DFT results

With HSE06 (relaxed in HSE06) + transition-state theory with r²SCAN prefactors, we obtain for interstitial hydrogen in low-density amorphous InGaZnO4 (5.24 g/cm³) (sample average) (remark: a learned potential made the glass; the activation energy is too high, to judge by measurements) an E_a of defect diffusion in charge state +1, 100–400 °C of 1.22 eV.